First-principles data

orthorhombic platinum monosilicide [Pnma]; AM05; DOS near EF (about ±0.4 eV): 0.254 states/eV per atom